BiScOsO6 in No. 163 by r2SCAN meta-GGA → quadrupole coupling size (Sc) 8.09 MHz, highest NQR line (Sc) 1.73 MHz, field gradient Vzz (O) 6.09 ×10²¹ V/m², field gradient's asymmetry (O) 0.46, quadrupole coupling size (O) 3.77 MHz, highest NQR line (O) 1.09 MHz
Au2ZnSn in P21/m by r2SCAN meta-GGA → formation energy -0.12 eV/atom
Ba3ZrF10 in No. 63 by r2SCAN meta-GGA → formation energy -4.21 eV/atom
Na6TlBr8 in No. 225 by r2SCAN+rVV10 → field gradient Vzz (Na) 0.07 ×10²¹ V/m², field gradient's asymmetry (Na) 0.54, quadrupole coupling size (Na) 0.178 MHz, highest NQR line (Na) 0.093 MHz, field gradient Vzz (Tl) 0.15 ×10²¹ V/m², field gradient's asymmetry (Tl) 0.00
CuMnTe4 in P2/m by r2SCAN+rVV10 → nearest neighbours (Cu–Te) 2.57 Å, nearest neighbours (Mn–Te) 2.73 Å
Mg4MnPt5 in No. 123 by r2SCAN meta-GGA → shear modulus 69.8 GPa, Young's modulus 180 GPa, Poisson ratio 0.29, density 12.2 g/cm³, hydrostatic bulk modulus 144 GPa, universal anisotropy index 0.75
Hf4MoS in No. 12 by r2SCAN meta-GGA → reflectance (450 nm) 50 %, reflectance (550 nm) 54 %, reflectance (633 nm) 53 %, reflectance (650 nm) 53 %
TiCu2Zn3 in No. 123 by r2SCAN meta-GGA → width of hyperbolic range 0.00 eV, mean interband ε2 from 800 to 2500 nm 39
InHf4S8 in No. 166 by r2SCAN+rVV10 → formation energy -1.63 eV/atom
K6MnSe4 in No. 186 by r2SCAN with spin–orbit coupling → magnetic anisotropy constant 0.015 MJ/m³, magnetic anisotropy energy 0.033 meV per magnetic atom
FeC6O4Cl2·3H2O in No. 15 by r2SCAN+U+rVV10 → hole mass (at 2° from c) 3.0 m_e, hole mass (at 2° from the normal to the bc plane) 18 m_e
LaMgPd2P2 in No. 164 by r2SCAN meta-GGA → elastic constant (C11) 208 GPa, elastic constant (C12) 111 GPa, elastic constant (C13) 65.4 GPa, elastic constant (C33) 85.1 GPa, elastic constant (C44) 29.4 GPa, elastic constant (C14) 26.1 GPa